Simulation summary

one-shot HSE06 on r2SCAN+rVV10 orbitals and geometries run on Pca2_1 Hf0.5Zr0.5O2 (111) slab in vacuum (8 cation layers), polar axis: c, ordering: alternate Hf/Zr planes, surface substitution: O → 2 F, count on each face: 4 per 45 Å² cell (remark: not checked against measurements; the k-mesh can miss a band edge) finished: electron affinity (EA) based on the bulk conduction band edge, on the face with negative polarisation charge = 4.77 eV